1. Q³ α-cristobalite SiO2(101) surface (4.9 SiOH nm⁻²), band of the O-H stretch of hydrogen-bonded OH bonded to Si (the lower in wavenumber of 2 such; one mode per cell) at the reacting site before the step Sn-O-H* + HfCl4 → Sn-O-HfCl3* + HCl (earlier: SnCl4 binds at O-H and loses Cl as HCl, then H2O replaces the grafted group's Cl with OH, releasing HCl (three times)), 1.6 nm² surface cell: PBEsol (remark: not checked against measurements) surface-normal component of the infrared intensity per cell 170 km/mol